Simulation summary

Compound & Symmetry & Theory & Reflectance at a wavelength of 450 nm [%] & Reflectance at a wavelength of 550 nm [%] & Reflectance at a wavelength of 633 nm [%] & Reflectance at a wavelength of 650 nm [%] \\
\hline
NiOBr & P4/nmm & r2SCAN+U+rVV10 & 66 & 68 & 69 & 69 \\